TiZrO₄ in No. 12, under biaxial strain of +0.75% in the (010) plane; GGA-PBEsol; E(ε) − E(0) 1.504 meV/atom; mean biaxial stress (tension positive) 2.404 GPa
Ge₄Si₃C in No. 8, under biaxial strain of -3.6% in the (001) plane, other dimensions fixed; r²SCAN (remark: doubtful); E(ε) − E(0) 37.94 meV/atom
ZnBaAsF in No. 129, uniaxial strain ε = -0.8% along [100]; r²SCAN; E(ε) − E(0) 0.404 meV/atom; tension-positive uniaxial stress -0.763 GPa
GeSi₉ in No. 160, under biaxial strain of -0.75% in the (0001) plane; Tersoff (force field); E(ε) − E(0) 1.520 meV/atom; mean biaxial stress (tension positive) -1.614 GPa
Hf₂BiLiO₆ in No. 12, under biaxial strain of -1.6% in the (001) plane; MACE-MPA-0+D3(BJ) (machine-learned potential); E(ε) − E(0) 3.065 meV/atom; mean biaxial stress (tension positive) -2.024 GPa
cubic Y₂O₃, under biaxial strain of -3% in the (001) plane; GGA-PBEsol; E(ε) − E(0) 19.24 meV/atom; mean biaxial stress (tension positive) -7.075 GPa
TiZr₃O₈ in No. 38, uniaxial strain ε = -1.5% along [100]; GGA-PBE; E(ε) − E(0) 1.176 meV/atom; tension-positive uniaxial stress -2.141 GPa
Sn₂NiCu₅ in No. 38, under biaxial strain of -1% in the (010) plane; r²SCAN (remark: doubtful); E(ε) − E(0) 1.343 meV/atom
Cd₂SeTe in No. 8, under biaxial strain of -2% in the (001) plane; PET-OMAD-S (machine-learned potential); E(ε) − E(0) 6.077 meV/atom; mean biaxial stress (tension positive) -1.591 GPa
Mg₂STe in No. 156, under biaxial strain of +2% in the (112̄0) plane, other dimensions fixed; GGA-PBE; E(ε) − E(0) 6.205 meV/atom; mean biaxial stress (tension positive) 1.666 GPa
TaZr₂HfO₈ in No. 115, under biaxial strain of -2% in the (100) plane; PET-OMAD-S (machine-learned potential); E(ε) − E(0) 9.570 meV/atom; mean biaxial stress (tension positive) -7.106 GPa
BaSrHf2O6 in P4/mmm, -0.5% uniaxial strain along [001]; SCAN; E(ε) − E(0) 0.422 meV/atom; tension-positive uniaxial stress -1.704 GPa
wurtzite GaN in P63mc, -1.2% uniaxial strain along [1-100]; GGA-PBEsol; E(ε) − E(0) 1.546 meV/atom; tension-positive uniaxial stress -3.532 GPa
Mo₃TiCN₃ in No. 156, under biaxial strain of -0.75% in the (112̄0) plane; SevenNet-0 (machine-learned potential); E(ε) − E(0) 1.957 meV/atom; mean biaxial stress (tension positive) -4.021 GPa
Ru₇Nb₂Ta₅ in No. 123, under biaxial strain of +3% in the (001) plane; GGA-PBEsol (remark: doubtful); E(ε) − E(0) 24.25 meV/atom
GaAl2AsSb2 in P3m1, -1.5% biaxial strain in the (0001) plane; GGA-PBE; E(ε) − E(0) 4.913 meV/atom; mean biaxial stress (tension positive) -1.882 GPa
Ti₂LaNaO₆ in No. 121, uniaxial strain ε = -1.5% along [001]; GGA-PBE; E(ε) − E(0) 2.200 meV/atom; tension-positive uniaxial stress -4.123 GPa
ZrHfS₂Se₂ in No. 8, uniaxial strain ∥ [001]: +2.25%, transverse dimensions constant; PET-MAD-S 1.6+D3(BJ) (machine-learned potential); E(ε) − E(0) 4.547 meV/atom; tension-positive uniaxial stress 2.699 GPa
Mo₂Ta₂S₅Se₃ in No. 6, strained +1.5% in shear between [100] and [010]; PBE+D3(BJ); E(ε) − E(0) 0.955 meV/atom; τ_shear 1.081 GPa
Zn₂CdS₃ in No. 156, uniaxial strain ∥ [112̄0]: +3%, transverse dimensions constant; GGA-PBE; E(ε) − E(0) 4.888 meV/atom; tension-positive uniaxial stress 2.708 GPa
SnSiO₄ in No. 4, under biaxial strain of -1.6% in the (100) plane; MACE-MPA-0 (machine-learned potential); E(ε) − E(0) 1.337 meV/atom; mean biaxial stress (tension positive) -0.719 GPa
Sb₂STe₂, two-dimensional structure, under an in-plane biaxial strain of +2.4%; GGA-PBE; E(ε) − E(0) 4.465 meV/atom; average in-plane stress σ_2D (+ tensile, − compressive) 0.929 N/m
TlSe-type InGaSe2 in I4/mcm, -1.5% biaxial strain in the (110) plane; GGA-PBEsol; E(ε) − E(0) 2.765 meV/atom; mean biaxial stress (tension positive) -1.163 GPa
zinc-blende ZnS in No. 216, uniaxial strain ε = -1.6% along [110]; SevenNet-l3i5 (machine-learned potential); E(ε) − E(0) 1.352 meV/atom; tension-positive uniaxial stress -1.338 GPa